rhombohedral AlBP₂ in R3m, #160; PBEsol on HSE06 bands + spin-orbit coupling (remark: doubtful); mean hole mobility transverse to the applied stress at 300 K: 365.1 cm²/(V s)